Computed values

BaPd2PAs in P4mm, +1.5% shear strain between [001] and [100]; revPBE; density of states within about 0.2 eV of the Fermi level 0.366 states/eV per atom